Computed values

When mobile holes (h⁺) in YSc(AsO₄)₂ (I4̄m2) is calculated with HSE06 + SOC, the S at carrier concentration 1e+18 cm⁻³ and T = 900 K is 867 μV/K, the S at carrier concentration 1e+19 cm⁻³ and T = 900 K is 669 μV/K, the S at carrier concentration 1e+20 cm⁻³ and T = 900 K is 471 μV/K and the S at carrier concentration 1e+21 cm⁻³ and T = 900 K is 275 μV/K.
When electron carriers in beta-tellurium dioxide (Pbca) is calculated with HSE06 + SOC, the S at carrier concentration 1e+18 cm⁻³ and T = 900 K is -697 μV/K, the S at carrier concentration 1e+19 cm⁻³ and T = 900 K is -499 μV/K, the S at carrier concentration 1e+20 cm⁻³ and T = 900 K is -304 μV/K and the S at carrier concentration 1e+21 cm⁻³ and T = 900 K is -130 μV/K.